First-principles data

## Ru on the Ti sublattice at the (131) twin in C54 TiSi2, 1.37 nm⁻² solute, setting a < b < c
DFT (PBEsol) results
remark: not checked against measurements
ΔE_seg, most stable site, referenced to the like site in bulk TiSi2 (negative for binding): -0.24 eV